CdMg$_{2}$S$_{2}$Te (Cmc2$_{1}$), +1.5% (001) biaxial strain by HSE06 → calculated min. direct gap 3.075 eV, strain energy 3.025 meV atom⁻¹, avg. in-plane stress (+ = tension) 1.252 GPa
AlIn$_{4}$P$_{4}$Sb (R3m), -0.5% [0001] uniaxial strain by MACE-MPA-0 (machine-learned potential) → V/N 26.9 Å³ per atom
C8H6S2 (P21/c), -0.75% uniaxial strain along [001] by HSE06+D3 → calculated band gap E$_{g}$ 3.51 eV
F$_{7}$PSi (P$\bar{1}$) by r2SCAN+rVV10+SOC → calculated band gap E$_{g}$ 4.13 eV